N on O's site with added F near the interface of amorphous Al2O3 on amorphous InGaZnO4, 2.5 Å into the amorphous InGaZnO4 from interface 1 by r²SCAN (remark: one site in one model; shallow levels aren't counted; includes a wider rearrangement of the stack; a more oxidized form may be more stable) => stable charge with the Fermi level at the VBM of amorphous InGaZnO4 4 e